DFT results

Calculations on Re on Hf's site in monoclinic HfO2 (space group P21/c) (net spin 2 μB at charge -1 and 3 μB at charge -2) with r2SCAN (remark: a lower electronic state was found; one charge is never the lowest (negative U); the spin is unsure; such energies were too low in their lab check) yield a vertical optical ionization energy, electron to the conduction band, initial charge state -2 of 2.39 eV.